Crystal; Symmetry; Case; Functional; Remark; Result
CuAl3As2Se2; P-4m2; Mg on Cu's site; r²SCAN with HSE06 band edges; -; "E(+1/0) - E_VBM 1.98 eV; donor ionization energy (+1/0) 0.05 eV"
cubic hafnium vanadate; Pa-3, cubic; N_O center, 4b site (0.5, 0.5, 0.5); r²SCAN with HSE06 band edges; -; "E(+1/0) - E_VBM 1.42 eV; donor ionization energy (+1/0) 2.72 eV; acceptor ionization energy (0/−1) 1.86 eV; E_CBM - E(0/−1) 2.28 eV"
lithium boronitride; P21/c, monoclinic; Si_B center; DFT-HSE06; -; "E(+1/−1) - E_VBM 2.81 eV; E_CBM - E(+1/−1) 1.90 eV; E(−1/−2) - E_VBM 4.63 eV; E_CBM - E(−1/−2) 0.07 eV"
kesterite AZTS; -; Sn_Zn center; r²SCAN with HSE06 band edges; further charges may be stable; "E(+2/+1) - E_VBM 0.90 eV; E_CBM - E(+2/+1) 0.73 eV; E(+1/0) - E_VBM 1.02 eV; donor ionization energy (+1/0) 0.61 eV"
Ga7BN8; Cm, monoclinic; Ga_N center, 4b site (0.08, 0.28, 0.53); r²SCAN with HSE06 band edges; further charges may be stable; "E(+4/+3) - E_VBM 1.06 eV; E_CBM - E(+4/+3) 2.33 eV; E(+3/+2) - E_VBM 1.32 eV; E_CBM - E(+3/+2) 2.08 eV; E(+2/+1) - E_VBM 1.74 eV; E_CBM - E(+2/+1) 1.66 eV"
GaAl3Sb4; P-43m; Mg on Ga's site; DFT-HSE06; -; "acceptor ionization energy (0/−1) 0.04 eV; E_CBM - E(0/−1) 1.08 eV"
Ta2Pd3Se8; Pbam, orthorhombic; Br_Se center, 4h position, fractional coordinates 0.07, 0.38, 0.5; DD-RSH-CAM; -; "E(+1/0) - E_VBM 0.91 eV; donor ionization energy (+1/0) 0.34 eV"
MgZn4S5; P3m1, trigonal; Zn_i center; r²SCAN with HSE06 band edges; further charges may be stable; "E(+2/+1) - E_VBM 2.01 eV; E_CBM - E(+2/+1) 1.44 eV; E(+1/0) - E_VBM 2.03 eV; donor ionization energy (+1/0) 1.42 eV"